compound & symmetry & system & method & remark & result \\
\hline
TiV₅ & No. 12 & point defect Sc(Ti), 1 in every 4 substituted & MS-PBEl & doubtful: it includes the strain energy of another functional's geometry & substitution energy 1.0 eV \\
Mn₃Co & No. 221 & - & LDA & doubtful & D(E) averaged from about 0.4 eV below to about 0.4 eV above EF 1.393 states/eV per atom \\
VFe₂Pt₂ & - & (001) slab, t_film ≈ 8 Å, surface ∥ parent {110}_tet, Ir replacing the outermost Pt & r²SCAN & doubtful & D(E) averaged from about 0.2 eV below to about 0.2 eV above EF 0.778 states/eV per atom; spin polarization around the Fermi energy -33.05 %; largest on-site spin moment 3.086 Bohr magnetons \\
FePt₂Ni₈ & No. 12 & - & MACE-MPA-0 (machine-learned potential) & - & G_Hill 87.25 GPa; E_VRH 230.6 GPa; Poisson's ratio (Voigt–Reuss–Hill average) 0.321; polycrystalline P-wave velocity 5.361 km s⁻¹; transverse wave speed cT in a polycrystalline solid 2.750 km s⁻¹; Debye temperature (elastic) 400.8 K \\
WMoSiGe₃ & No. 38 & point defect As(Ge) (next to 2 Ge, 3 Mo, 3 Si and 2 W), 1 in every 18 substituted & PBEsol & - & D(E) averaged from about 0.4 eV below to about 0.4 eV above EF 0.236 states/eV per atom \\
Cd2GeAs4 & Pnma & Ga substituting for Ge, 1 in 4 & r²SCAN & - & substitution energy -0.2 eV \\
Ir2CoAl & - & (11-20) film, about 8 Å thick & LDA & - & electron work function 4.6 eV \\
Rb3Cd2Cl7 & I4/mmm & - & r2SCAN+D4 & doubtful & mh* (harmonic average over directions) 1.980 m_e \\